At the optB88-vdW//r²SCAN+rVV10 level, the reaction O-H* + Hf(NMe2)4 → O-Hf(NMe2)3* + HNMe2 (Hf(NMe2)4 = tetrakis(dimethylamido)hafnium) on aminated m-HfO2(001) slab carrying bridge-bonded NH2 (3.8 nm⁻²) and bridge-bonded OH (3.8 nm⁻²) (1.06 nm² cell) (remark: not checked against measurements; the slab has a lower form) shows an adsorbed-product state energy with respect to the isolated reactants of -1.44 eV, an overall energy change of reaction from isolated reactants to isolated products of -1.25 eV, a net reaction energy with reactants and products at infinite separation and the surface annealed of -1.86 eV and a by-product desorption energy of 0.19 eV.